First-principles data

Calculations on MoGa2 (P6222) with PET-OMAD-S (machine-learned potential) (remark: without LO-TO splitting) yield a highest-frequency Γ mode without LO–TO splitting of 306 cm^-1. Calculations on CoPO (P2_13) with DFT (PBEsol) yield a minimum optical phonon frequency ω_min at the Γ point (imaginary modes negative) of 198.2 cm^-1, an average high-frequency dielectric constant of 15.39, a long-wavelength refractive index n_∞ averaged over polarisation directions of 3.923 and a linear birefringence (e-ray index minus o-ray index) of 0.000. Calculations on B3Al5As3P5 (R3m) with PET-MAD-S 1.6 (machine-learned potential) yield a Hill-averaged shear modulus G_H of 59.45 GPa, an aggregate Young's modulus Y (VRH) of 146.9 GPa, a c11 of 167.8 GPa, a c12 of 47.70 GPa, a c13 of 45.55 GPa and a c33 of 226.9 GPa. Calculations on La4Ga3FeO12 (P-1) with DFT-LDA (remark: doubtful: it includes the strain energy of another functional's geometry) yield an E_form of -2.90 eV atom⁻¹.